{"compound": "ordered Si0.5Sn0.5", "space_group": "No. 12", "method": "GFN1-xTB (tight binding)", "Debye temperature ΘD from the average sound velocity [K]": 260.9}